Simulation summary

With PBEsol, we obtain for MnFe3 in No. 25 a first-shell Mn bond distance (max.) of 2.455 Å.
With PBEsol, we obtain for MnCoPdNi in No. 25 a first-shell Mn bond distance (max.) of 2.788 Å.
Calculations on Y4MnCuTi2O12 in No. 2 (biaxial ε∥ = -1.5%, (001) plane) with PBE yield a first-shell Mn bond distance (max.) of 2.226 Å and a perpendicular strain ε⊥ along the (001) normal of 1.572 %.
Calculations on MnFe2Ni3 in No. 51 (+0.75% strain applied along the [001] axis) with PBE yield a first-shell Mn bond distance (max.) of 2.539 Å and an average lateral strain of -0.299 %.
Calculations on LaMnSi2 in No. 63 (biaxial ε∥ = -1%, (010) plane) with PBEsol yield a first-shell Mn bond distance (max.) of 2.371 Å and a perpendicular strain ε⊥ along the (010) normal of 0.817 %.
Calculations on MnNbSi2 in P21 (+1.6% uniaxial strain along [010]) with PBEsol yield a first-shell Mn bond distance (max.) of 2.293 Å and an average lateral strain of -0.445 %.
With PBE, we obtain for MnGe3S2Se2 in No. 44 (biaxial ε∥ = +1.5%, (001) plane) a first-shell Mn bond distance (max.) of 2.809 Å and a perpendicular strain ε⊥ along the (001) normal of -0.382 %.
Calculations on MnNi in Amm2 (+2% uniaxial strain along [010]) with PBEsol yield a first-shell Mn bond distance (max.) of 2.558 Å and an average lateral strain of -0.487 %.
With PBE, we obtain for Ta2VMn in No. 10 (biaxial ε∥ = -1%, (001) plane) a first-shell Mn bond distance (max.) of 3.192 Å and a perpendicular strain ε⊥ along the (001) normal of 1.164 %.
Calculations on ordered MnS0.5Te0.5 in No. 11 (-0.8% strain applied along the [001] axis) with PBE yield a first-shell Mn bond distance (max.) of 2.875 Å and an average lateral strain of 0.203 %.
Calculations on MnFeNi2 in No. 47 (biaxial ε∥ = -1.2%, (001) plane) with PBEsol yield a first-shell Mn bond distance (max.) of 2.493 Å and a perpendicular strain ε⊥ along the (001) normal of 0.759 %.
With PBEsol, we obtain for MnFe2Ni5 in C222 (+3% biaxial strain in the (001) plane) a first-shell Mn bond distance (max.) of 2.588 Å and a perpendicular strain ε⊥ along the (001) normal of -1.741 %.
Calculations on orthorhombic Ca3Mn2O7 in No. 36 (-1.5% strain applied along the [001] axis) with r²SCAN yield a first-shell Mn bond distance (max.) of 1.929 Å and an average lateral strain of 0.418 %.
With PBE, we obtain for MnCoOS in No. 8 (-2% strain applied along the [010] axis) a first-shell Mn bond distance (max.) of 2.081 Å and an average lateral strain of 0.514 %.
With PBE, we obtain for Rb2MnSe2 in No. 72 a first-shell Mn bond distance (max.) of 2.576 Å.
With PBEsol, we obtain for Mn3O4 in Fdd2 a first-shell Mn bond distance (max.) of 1.991 Å.